orthorhombic Ga2TiO2 (space group C2221) was studied in r2SCAN, where its formation energy equals -1.94 eV/atom.